compound & space group & case & theory & volume [Å³/atom] \\
\hline
A15 Cr$_{3}$Rh & - & (001) biaxial strain, ε = +1% & r²SCAN & 12 \\
ordered In$_{0.5}$Ga$_{0.5}$Bi & C2/m, #12 & (001) biaxial strain, ε = +2.4% & r²SCAN & 29 \\